{"formula": "TiAlI6", "sg": "R3, #146", "case": "on the lattice of TiCrI6", "xc": "B3LYP", "largest local spin magnetic moment μ_spin [μ_B]": 0.878}
{"formula": "Ag2Nb4O11", "sg": "C2/m", "xc": "DFT-PBEsol", "mean radius of the first coordination shell around the silver site [Å]": 2.253}
{"formula": "TaSiC2", "sg": "R3m, #160", "case": "-0.8% uniaxial strain along [1-100]", "xc": "DFT-r2SCAN", "computed electronic band gap [eV]": 0.00}
{"formula": "α-Si3N4", "sg": "P31c", "case": "-1% biaxial strain in the (10-10) plane", "xc": "GFN1-xTB (tight binding)", "strain-induced change in total energy [meV per atom]": 2.455, "average in-plane stress (tensile positive) [GPa]": -3.510}
{"formula": "K2TaNbO6", "sg": "Fm-3m, #225", "xc": "DFT-PBEsol", "incompressibility [GPa]": 197}
{"formula": "K2PtC2", "sg": "P-3m1, #164", "case": "+1% uniaxial strain along [11-20]", "xc": "DFT-r2SCAN", "average lateral strain [%]": -0.265}
{"formula": "Mn2FePd9", "sg": "P4/mmm, #123", "case": "on the lattice of Mn2FeNi9", "xc": "r2SCAN+rVV10", "magnetic moment per atom [μB/atom]": 1.10}
{"formula": "GdScTe2", "sg": "R-3m, #166", "case": "+1.6% uniaxial strain along [1-100], other dimensions held", "xc": "DFT-PBEsol", "computed electronic band gap [eV]": 0.00}
{"formula": "InGa3AlNAs4", "sg": "Cm", "xc": "DFT-r2SCAN", "crystal density [g/cm3]": 5.324, "nearest-neighbor distance averaged over all atoms [Å]": 2.285, "cell length a [Å]": 20.50, "lattice constant b [Å]": 3.857, "unit-cell parameter c [Å]": 5.426, "lattice parameter β (conventional cell) [deg]": 104.9}
{"formula": "SrNiV3O8", "sg": "R-3m", "xc": "PBE+U", "largest local spin magnetic moment μ_spin [μ_B]": 1.770}
{"formula": "Ga2AlAs3", "sg": "P3m1, #156", "xc": "MACE-MPA-0 (machine-learned potential)", "incompressibility [GPa]": 71}
{"formula": "CdMgTe2", "sg": "P3m1, #156", "case": "-1.6% biaxial strain in the (0001) plane", "xc": "DFT-PBEsol", "electron band mass [m₀]": 0.11}